Computed values

Calculations on Si2C3 [I-4m2] (+2.4% uniaxial strain along [001]) with LAK yield an electron band mass of 0.39 m_0. Calculations on PZT 50/50 [Amm2] with PW91 (remark: doubtful) yield an electron band mass of 1.10 m_0. With DFT (PBE), we obtain for ZrSiC2 [P6_3mc] an electron band mass of 0.49 m_0. With DFT (PBE), we obtain for Pb4S2SeTe [R3m] (remark: doubtful) an electron band mass of 0.14 m_0. Calculations on BeLu2P2S [P-6m2] with DFT (PBE) yield an electron band mass of 0.56 m_0. With DFT (PBEsol), we obtain for As2FeGaO6 [R3] an electron band mass of 2.23 m_0. With DFT (PBEsol), we obtain for Cu2ScAlO4 [C2/m] an electron band mass of 0.66 m_0. Calculations on GeSi2N4 [Pm] (-0.8% biaxial strain in the (100) plane) with PBE+D3(BJ) yield an electron band mass of 0.47 m_0.